Computed values

Q: What does DFT-r2SCAN give for an H atom (neighbours In at 1.86 Å (which has 5 O), In at 2.27 Å (5 O); nearest O at 2.73 and 2.73 Å) at an O vacancy holding one H (charge +1; as H on metal; the missing O was bonded to 3 In and 1 Ga; nearest metals Ga at 2.1 Å, In at 2.2 Å, In at 2.3 Å, In at 2.6 Å and Zn at 3.6 Å) in amorphous oxide with a metal composition of In:Ga:Zn = 3:2:1 (remark: such values missed their lab check, which had only other elements; a learned potential made the glass)?
A: The quadrupole coupling C_Q of ²H is 0.034 MHz and the field-gradient asymmetry η is 0.26.